Computed values

Q: What does r2SCAN+rVV10 give for 2H-MoTe2 (P63/mmc) with Nb on 12.5% of the Mo sites (1.6×10²¹ cm⁻³) (bulk layered crystal, periodic array of neutral dopants, at the undoped r2SCAN+rVV10 lattice) (remark: not checked against measurements; rough, as the carriers share unlike valleys)?
A: The mean linear lattice strain if the cell were freed is 0.092 %, the lattice strain along c if the cell were freed is -1.048 %, the lattice strain perpendicular to c if the cell were freed is 0.662 %, the linear lattice strain per dopant density is 0.57 Å³ and the calculated change in the band gap from the dopants' lattice strain alone is -0.072 eV.

Q: What does DFT (r2SCAN) give for antimony-doped SiGe (F-43m) with a dopant concentration of 3.7×10²⁰ atoms/cm³ (1.56% of the silicon replaced) (ordered alloy, periodic array of neutral dopants, at the undoped r2SCAN lattice) (remark: not checked against measurements)?
A: The mean linear lattice strain if the cell were freed is 0.134 %, the linear lattice strain per dopant density is 3.65 Å³ and the calculated change in the band gap from the dopants' lattice strain alone is 0.006 eV.

Q: What does DFT (r2SCAN) give for crystalline germanium (Fd-3m) with 2.0×10²⁰ cm⁻³ of nitrogen impurities occupying 0.463% of the lattice sites (periodic array of neutral dopants, at the undoped r2SCAN lattice)?
A: The mean linear lattice strain if the cell were freed is -0.143 % and the linear lattice strain per dopant density is -7.07 Å³.

Q: What does r2SCAN+rVV10 give for 2H-MoSe<sub>2</sub> (P63/mmc) with 6.25% of the Se atoms replaced by N (2.0×10²¹ cm⁻³) (bulk layered crystal, periodic array of neutral dopants, at the undoped r2SCAN+rVV10 lattice) (remark: not checked against measurements)?
A: The mean linear lattice strain if the cell were freed is -0.486 %, the lattice strain along c if the cell were freed is -0.021 %, the lattice strain perpendicular to c if the cell were freed is -0.719 %, the linear lattice strain per dopant density is -2.41 Å³ and the calculated change in the band gap from the dopants' lattice strain alone is 0.011 eV.

Task: estimate the DFT (r2SCAN) result for germanium-doped InP (F-43m) with a dopant concentration of 6.1×10²⁰ atoms/cm³ (3.12% of the indium replaced) (periodic array of neutral dopants, at the undoped r2SCAN+rVV10 lattice) (remark: not checked against measurements).
Answer: mean linear lattice strain if the cell were freed -0.078 %, linear lattice strain per dopant density -1.28 Å³ and calculated change in the band gap from the dopants' lattice strain alone 0.014 eV

Task: estimate the DFT (r2SCAN) result for N-doped 3C-SiC (F-43m) with 3.12% of the Si sites substituted (1.5×10²¹ cm⁻³) (periodic array of neutral dopants, at the undoped r2SCAN lattice, site symmetry 3m) (remark: not checked against measurements).
Answer: mean linear lattice strain if the cell were freed -0.267 %, linear lattice strain per dopant density -1.77 Å³ and calculated change in the band gap from the dopants' lattice strain alone -0.005 eV

Task: estimate the DFT (r2SCAN) result for InAs (F-43m) at 6.25% Sc occupancy of the In site (1.1×10²¹ Sc atoms per cm³) (periodic array of neutral dopants, at the undoped r2SCAN+rVV10 lattice) (remark: not checked against measurements).
Answer: mean linear lattice strain if the cell were freed 0.008 %, linear lattice strain per dopant density 0.07 Å³ and calculated change in the band gap from the dopants' lattice strain alone -0.001 eV

Task: estimate the DFT (r2SCAN) result for SiGe (F-43m) at 6.25% N occupancy of the Si site (1.5×10²¹ N atoms per cm³) (ordered alloy, periodic array of neutral dopants, at the undoped r2SCAN lattice) (remark: not checked against measurements).
Answer: mean linear lattice strain if the cell were freed -0.935 %, linear lattice strain per dopant density -6.39 Å³ and calculated change in the band gap from the dopants' lattice strain alone -0.043 eV

Task: estimate the DFT (r2SCAN) result for the 4H polytype of SiC (P6₃mc) in which aluminum occupies 1.56% of the carbon sites (7.6×10²⁰ dopants per cm³) (periodic array of neutral dopants, site beside 4 Si (hexagonal), at the undoped r2SCAN lattice, site symmetry 3m) (remark: not checked against measurements; another form is close in energy, and other methods may prefer it).
Answer: mean linear lattice strain if the cell were freed 0.474 %, lattice strain along c if the cell were freed 0.587 %, lattice strain perpendicular to c if the cell were freed 0.418 %, linear lattice strain per dopant density 6.27 Å³ and calculated change in the band gap from the dopants' lattice strain alone -0.008 eV

Task: estimate the r2SCAN+rVV10 result for 2H-MoSe<sub>2</sub> (P63/mmc) with 6.25% of the Se atoms replaced by Br (2.0×10²¹ cm⁻³) (bulk layered crystal, periodic array of neutral dopants, at the undoped r2SCAN+rVV10 lattice) (remark: not checked against measurements; rough, as the carriers share unlike valleys).
Answer: mean linear lattice strain if the cell were freed 0.068 %, lattice strain along c if the cell were freed -0.035 %, lattice strain perpendicular to c if the cell were freed 0.120 %, linear lattice strain per dopant density 0.34 Å³ and calculated change in the band gap from the dopants' lattice strain alone -0.004 eV

Task: estimate the DFT (r2SCAN) result for Ge (Fd-3m) with Al on 1.56% of the Ge sites (6.8×10²⁰ cm⁻³) (periodic array of neutral dopants, at the undoped r2SCAN lattice).
Answer: mean linear lattice strain if the cell were freed 0.047 % and linear lattice strain per dopant density 0.69 Å³

Task: estimate the DFT (r2SCAN) result for β-Ga2O3 (C2/m) with Sn on 2.5% of the Ga sites (9.5×10²⁰ cm⁻³) (periodic array of neutral dopants, site beside 6 O, at the undoped r2SCAN lattice) (remark: not checked against measurements).
Answer: mean linear lattice strain if the cell were freed 0.409 %, lattice strain along a if the cell were freed 0.451 %, lattice strain along b if the cell were freed 0.402 %, lattice strain normal to a and b if the cell were freed 0.374 %, linear lattice strain per dopant density 4.30 Å³ and calculated change in the band gap from the dopants' lattice strain alone -0.098 eV